According to r2SCAN, the a-Al₀.₆Hf₀.₄O₁.₇/GaN insulator-semiconductor interface (remark: a learned potential made the glass) has a mass density of the insulator of 5.74 g/cc and an insulator ε∞ of 3.25.
According to r2SCAN, amorphous Ti0.6Hf0.4O2 on 4H-SiC (remark: a learned potential made the glass) has a mass density of the insulator of 5.61 g/cc and an insulator ε∞ of 4.51.
According to r2SCAN, the a-AlTaO₄/GaN insulator-semiconductor interface (remark: a learned potential made the glass) has a mass density of the insulator of 5.26 g/cc and an insulator ε∞ of 3.22.
According to r2SCAN, the a-Al₀.₇Dy₀.₃O₁.₅/GaN insulator-semiconductor interface (remark: a learned potential made the glass) has a mass density of the insulator of 4.76 g/cc and an insulator ε∞ of 3.00.
According to r2SCAN, amorphous Al0.5Sn0.5O1.07N0.46 on GaN (remark: a learned potential made the glass) has a mass density of the insulator of 4.87 g/cc.
At the r2SCAN level, the a-Hf₀.₆Ba₀.₄O₁.₆/4H-SiC insulator-semiconductor interface (remark: a learned potential made the glass) shows a mass density of the insulator of 6.88 g/cc and an insulator ε∞ of 3.47.
At the r2SCAN level, the a-Al₀.₉Si₀.₁O₁.₅₅/GaN insulator-semiconductor interface (remark: a learned potential made the glass) shows a mass density of the insulator of 2.67 g/cc and an insulator ε∞ of 2.49.
At the r2SCAN level, amorphous In0.5Y0.5O0.91N0.39 on 4H-SiC (remark: a learned potential made the glass) shows a mass density of the insulator of 5.66 g/cc and an insulator ε∞ of 4.91.
According to r2SCAN, amorphous Ca0.9B0.1O1.05 on GaN (remark: a learned potential made the glass) has a mass density of the insulator of 2.69 g/cc and an insulator ε∞ of 3.04.
According to r2SCAN, amorphous Al0.8B0.2O0.6N0.6 on GaN (remark: a learned potential made the glass) has a mass density of the insulator of 2.78 g/cc and an insulator ε∞ of 3.29.
At the r2SCAN level, the a-Nd₀.₆Al₀.₄O₁.₅/GaN insulator-semiconductor interface (remark: a learned potential made the glass) shows a mass density of the insulator of 5.48 g/cc and an insulator ε∞ of 3.56.
At the r2SCAN level, the a-Nb₀.₆Si₀.₄O₂.₃/4H-SiC insulator-semiconductor interface (remark: a learned potential made the glass) shows a mass density of the insulator of 3.01 g/cc and an insulator ε∞ of 3.03.